First-principles data

| Formula | Case | Theory | Remark | O–H bond length [Å] | O–C bond length [Å] | Interatomic distance of the O-Hf bond (adsorbate to substrate) [Å] | H···acceptor distance of the hydrogen bond donated to O [Å] | Vertical position with respect to the top non-H surface atom prior to adsorption [Å] |
|---|---|---|---|---|---|---|---|---|
| non-crystalline HfO2 carrying 6.7 fluorine atoms per nm² of surface | O atom (bonded to H and C, and to Hf of the surface; donating an H bond to O) of intact adsorbed hexafluoroacetylacetone (enol), coverage 0.84 per nm² | r²SCAN+rVV10 | one small patch, and a learned potential made the glass; the surface is metastable, as it has a lower form; a bond of the surface opens | 0.99 | 1.36 | 2.67 | 1.82 | -1.1 |